| formula | case | theory | remark | E(parent bulk) − E(monoclinic P21/c bulk) [meV per cation] |
|---|---|---|---|---|
| a free-standing (001) film of 6 cation layers cut from polar orthorhombic (Pca21) ZrO2 | polar axis c, with 1 × (O replaced by 2 Cl) on each face per 27 Å² cell, faces named by its polarization as cut | PBEsol on r2SCAN+rVV10 geometries | not checked against measurements | 52.3 |
| free-standing (111) slab of polar orthorhombic (Pca21) HfO2 with 5 cation layers | P along c, adsorption of 2 OH⁻ on the P+ surface and 2 H⁺ on the P− surface per 45 Å² | LDA on r2SCAN+rVV10 geometries | not checked against measurements | 48.6 |
| a free-standing (100) film of 4 cation layers cut from polar orthorhombic (Pca21) Hf0.5Zr0.5O2 | polar axis c, Hf and Zr in alternate planes, bare | PBEsol on r2SCAN+rVV10 geometries | not checked against measurements | 55.2 |